When BTe (No. 42) (+2.25% shear deformation between [010] and [100]) is calculated with GLLB-SC (remark: doubtful), the hole mass (harmonic mean over directions) is 0.290 m_e.

We ran r2SCAN+D3(BJ)-ATM on Mg2Cd2TeSe3 (No. 8) (remark: doubtful) and found that its hole mass (harmonic mean over directions) is 0.662 m_e.

We ran DFT-LDA on Cu2MgGeSe4 (No. 82) (remark: doubtful: the gap is so narrow that the bands may be inverted) and found that its hole mass (harmonic mean over directions) is 0.143 m_e.

When Ta4Ir5Sb5 (No. 82) is calculated with DFT (PBEsol), the hole mass (harmonic mean over directions) is 0.750 m_e.

When FeZnZr2O6 (No. 146) is calculated with r2SCAN meta-GGA (remark: doubtful), the hole mass (harmonic mean over directions) is 5.345 m_e.

When La4PdO7 (No. 12) (uniaxial strain ∥ [100]: -4.5%, transverse dimensions constant) is calculated with r2SCAN meta-GGA, the hole mass (harmonic mean over directions) is 1.992 m_e, the energy relative to the unstrained cell is 27.54 meV/atom and the uniaxial stress, positive in tension is -13.00 GPa.

We ran DFT (PBEsol) on In3Al4P4As3 (No. 160) and found that its hole mass (harmonic mean over directions) is 0.204 m_e.

We ran DFT (PBEsol) on Na2H4InO4Br (P4/nmm) (remark: doubtful) and found that its hole mass (harmonic mean over directions) is 7.292 m_e.

We ran SCAN on InAl2P3 (No. 12) (at 1 GPa) (remark: doubtful) and found that its hole mass (harmonic mean over directions) is 0.363 m_e.

We ran DFT (PBEsol) on FrAg2CuS2 (No. 12) and found that its hole mass (harmonic mean over directions) is 0.607 m_e, its shear modulus (Hill average) is 8.08 GPa, its Young's modulus (Hill average) is 20.57 GPa, its Poisson's ratio (Hill average) is 0.273 and its longitudinal speed of sound in a polycrystal is 2.215 km/s.

When AlN (Fm-3m) (+1.5% uniaxial strain along [001], other dimensions held) is calculated with DFT (PBEsol), the hole mass (harmonic mean over directions) is 0.624 m_e, the energy relative to the unstrained cell is 2.533 meV/atom and the uniaxial stress, positive in tension is 6.353 GPa.

When Pb5Te2I6 (No. 12) is calculated with r2SCAN+rVV10, the hole mass (harmonic mean over directions) is 1.198 m_e.

We ran DFT (PBEsol) on CsLaSn2O6 (No. 123) (uniaxial strain ∥ [001]: -1.5%, transverse dimensions constant) (remark: doubtful) and found that its hole mass (harmonic mean over directions) is 1.956 m_e.

When KAgC2N2 (No. 166) (uniaxial strain ∥ [1-100]: -1%) is calculated with TASK, the hole mass (harmonic mean over directions) is 3.569 m_e.

We ran r2SCAN+rVV10 on GeSn2S3Se3 (No. 146) (remark: doubtful) and found that its hole mass (harmonic mean over directions) is 0.593 m_e.

When SiN2 (Pa-3) (-2.4% biaxial strain in the (001) plane) is calculated with GFN1-xTB (tight binding) (remark: doubtful), the hole mass (harmonic mean over directions) is 1.187 m_e.